Simulation summary

1. Sr4Zn3Ga (Pmm2): HISS density of states within about 0.2 eV of the Fermi level 0.607 states/eV per atom